Within DFT-PBEsol, Cu6TaVSe8 (copper tantalum vanadium selenide) (P-4m2) ((001) plane strained biaxially by +2%, remaining dimensions unchanged) is found to have a hole mass (harmonic mean over directions) of 0.599 m_e, an energy relative to the unstrained cell of 4.784 meV/atom and a mean in-plane stress, positive in tension of 1.852 GPa.
Within SevenNet-l3i5 (machine-learned potential), ZrTi2V2N5 (zirconium titanium vanadium nitride) (Immm) ((001) plane strained biaxially by +1%, remaining dimensions unchanged) is found to have an energy relative to the unstrained cell of 3.822 meV/atom and a mean in-plane stress, positive in tension of 6.063 GPa.